Compound	Symmetry	Case	Method	V/N [Å^3/atom]
Pt5RuGe2Si	Pm, #6	+2% biaxial strain in the (100) plane	PET-OMat-S (machine-learned potential)	15.6